First-principles data

crystal, symmetry, case, functional, remark, result
Sn-O bond cleavage of the Sn silicate cluster model Sn(OH)3-OSi(OH)3 by acid hydrolysis with H3O⁺ in water, -, "3 further explicit waters, etchant at 1 mol/L, hydrolysis", PBE0-D3(BJ)/SMD//B3LYP-D4, "this method missed its lab check; includes the metal's uptake of water; the metal may hold too few waters; forms with a further bridge, which can be much lower, were left out", Gibbs energy of the product complex relative to the separated reactants (25 °C) -16.8 kJ/mol
F⁻ attack on the germanium model cluster GeH2(GeH3)-GeH3 with Ge–Ge bond rupture in aqueous solution, -, "no further explicit waters, etchant at 1 mol/L, direct path with no adduct", ωB97M-V/C-PCM//B3LYP-D4, "this method missed its lab check; the change with temperature is unreliable; rough, as its top isn't a saddle; with so few waters the barrier may be far off; ωB97M-V's barriers for Ge and SiGe are far above those from measured etch rates", "log10 of the Eyring rate per bond in s⁻¹ (80 °C, 1 mol/L of etchant) 3.2"
antipolar orthorhombic (Pbca) ZrO2 with In on 6.25% of the cation sites and compensating vacancies on 1.56% of the O sites, -, "clamped to the polar phase's (001) plane at 0% biaxial strain, in its own lowest orientation, one quasi-random Zr30In2O63 cell", r2SCAN+rVV10, -, mean Bader charge of In 2.01 e; mean Bader charge of Zr 2.69 e; mean Bader charge of O -1.34 e
non-crystalline Al2O3 with 7.2 F atoms per square nanometre, -, "ligand transfer F* + AlCl3 → Cl* + AlFCl2, which hands Cl to a top Al atom (originally bonded to 2 O and 2 F), 1.11 nm² cell", transition-state theory on rev-vdW-DF2//r2SCAN+rVV10, "r2SCAN+rVV10 missed its lab check on barriers; one patch of a glass that a learned potential made; the barrier may be largely the molecule's release from another site; the products lie above the transition state; the surface is metastable, as it has a lower form", "log10 of the rate constant of crossing the barrier in s⁻¹ (from the adsorbed state, 150 °C) 2.3; log10 of the rate constant of crossing the barrier in s⁻¹ (from the adsorbed state, 250 °C) 4.2; log10 of the rate constant of crossing the barrier in s⁻¹ (from the adsorbed state, 350 °C) 5.5"
hexagonal lanthanum oxide, P-3m1, "manganese replacing lanthanum (Mn_La), charge +1, spin 3/2, about Cs symmetry, nucleus: La with 7 O at 2.32 to 2.71 Å, 3.36 Å from the atom with the most spin, mean of 3 alike", HSE, hardly checked against measurements for such a metal; this charge is never the stable one; the isotropic part lacks core polarization, isotropic ¹³⁹La hyperfine coupling a 14.4 MHz; axial ¹³⁹La hyperfine coupling b (A∥ = a + 2b) 1.32 MHz
surface dissociation step RuH(PF3)4* + * → Ru(PF3)4* + H* on Al/Ru-terminated RuAl(110), -, -, r2SCAN+rVV10//rev-vdW-DF2, "the same calculation in rev-vdW-DF2 missed its lab check; the barrier may be too low, as DFT didn't follow the whole path; the slab's lower magnetic state isn't used", activation barrier from the adsorbed reactant 0.24 eV
antiferrodistortive strontium titanate, -, "silver replacing titanium (Ag_Ti), charge +1, atom: Ag with 6 O at 1.98 Å, part of the defect", HSE06 ΔSCF on r2SCAN geometries, "such values missed their lab check, which had only other elements; metastable, as the same atoms form a lower defect", core-level Ag 3d binding-energy shift (relative to Ag on Ti's site at charge -3) 6.26 eV
tetragonal titanium trialuminide, I4/mmm, "D022 structure, in shear on (001) along [110], other stresses relaxed", GGA-PBEsol, past the first instability in r2SCAN, true shear stress (at 21% shear strain) 15.6 GPa; true shear stress (at 22.8% shear strain) 15.9 GPa; true shear stress (at 24.5% shear strain) 15.7 GPa; true shear stress (at 28% shear strain) 14.7 GPa
gallium arsenide, -, "nickel in an interstitial position (Ni_i), in its lowest form at each charge", r²SCAN, -, lowest principal value of the elastic dipole (positive if it expands the crystal) (charge 0) 2.3 eV; middle principal value of the elastic dipole (positive if it expands the crystal) (charge 0) 2.3 eV; highest principal value of the elastic dipole (positive if it expands the crystal) (charge 0) 5.3 eV
individual In atom on the (100) surface of Mo, -, -, GGA-PBEsol, -, distance to the nearest Mo atom (at its lowest site) 2.83 Å; height above the clean surface's outermost atom (at its lowest site) 1.64 Å; Bader charge (at its lowest site) -0.18 e; magnitude of its Hirshfeld spin moment (at its lowest site) 0.00 μB
gaseous SiHClBr2, -, name: dibromochlorosilane, binary-encounter-Bethe (BEB) theory on G0W0 levels//ωB97X-D3(BJ), not checked against measurements, total electron-impact ionization cross section at 12 eV 0.298 Å²; total electron-impact ionization cross section at 15 eV 2.42 Å²; total electron-impact ionization cross section at 20 eV 6.30 Å²; total electron-impact ionization cross section at 30 eV 11.2 Å²; total electron-impact ionization cross section at 50 eV 14.5 Å²; total electron-impact ionization cross section at 70 eV 14.8 Å²
gas-phase ion-pair formation e⁻ + W(NtBu)2(NMe2) → W(NtBu)2⁻ + NMe2⁺ (rearranged) + e⁻, -, -, B2GP-PLYP-D3(BJ)//ωB97X-D3(BJ), not checked against measurements, thermochemical threshold energy at 0 K 8.61 eV
"interstitial O in loosely packed, low-density amorphous InGaZnO4 (5.24 g/cm³)", -, "at a site where it rests at charge 0 as a peroxide ion, with O bonded to Ga at 1.89 Å, Zn at 2.11 Å, and O bonded to Ga at 1.93 Å, Zn at 2.18 Å, Fermi level at the conduction band minimum, against ½O2", HISS, "a learned potential made the glass; not checked against measurements, and a related check on crystals missed; one site in one model; includes a lasting rearrangement of the glass", formation energy (charge -2) -2.28 eV
α-cristobalite SiO2(101) with 4.9 single silanols per nm², -, "band of the O-H stretch of OH bonded to Hf (the lower in wavenumber of 2 such; one mode per cell) at the reacting site after the step Hf-O-H* + SiMe3(NMe2) → Hf-O-SiMe3* + HNMe2 (earlier: HfCl4 binds at O-H and loses Cl as HCl, then H2O replaces the grafted group's Cl with OH, releasing HCl (three times)), 1.6 nm² cell", r2SCAN+rVV10, such values missed their lab check in r2SCAN+rVV10; the product may have lower forms, harmonic wavenumber 3810 cm-1; anharmonic wavenumber (Morse estimate) 3626 cm-1; harmonic wavenumber with D in place of H 2773 cm-1
amorphous In-Ga-Zn oxide (In:Ga:Zn = 3:2:1), -, "O atom (bonded to 2 In and 1 Ga; 3.98 Å from the defect) at interstitial H (charge +1; as a hydroxyl; nearest metals Zn at 2.3 Å, Ga at 2.4 Å, In at 2.6 Å, Ga at 3.0 Å and In at 3.0 Å)", r²SCAN, "not checked against measurements; a learned potential made the glass; without the cell's charged background, about 0.2 eV higher per unit of positive charge; with the core hole its sign may differ", initial-state O 1s binding-energy shift (relative to its element's mean in the defect-free film) -0.02 eV; initial-state O 1s binding-energy shift (relative to the same atom without the defect) 0.03 eV
HfO2/SiO2 gate stack on Si0.75Ge0.25(001) biaxially strained to Si, -, "Si vacancy with added H (charge 0; spin moment 1 μB; 2.7 Å into the Si0.75Ge0.25 from the Si0.75Ge0.25/SiO2 interface at the channel's upper face; nearest its centre are H at 0.6 Å, Si at 2.0 Å and Si at 2.2 Å) in a stack", PBEsol on HSE06 geometries, atoms' shifts narrowly missed their lab check; one small model of the interface; the alloy is an ordered stand-in, "initial-state Si 2p binding-energy shift caused by the defect (one atom 3.6 Å from the defect's centre, the higher in value of 2 sorts there) 0.36 eV; initial-state Si 2p binding-energy shift caused by the defect (one atom 3.7 Å from the defect's centre) -0.10 eV; initial-state Ge 2p binding-energy shift caused by the defect (one atom 3.7 Å from the defect's centre) 0.08 eV; initial-state Si 2p binding-energy shift caused by the defect (one atom 3.8 Å from the defect's centre) 0.07 eV; initial-state Si 2p binding-energy shift caused by the defect (one atom 3.9 Å from the defect's centre) 0.03 eV; initial-state Si 2p binding-energy shift caused by the defect (mean over 2 atoms 4.1 Å from the defect's centre) -0.11 eV"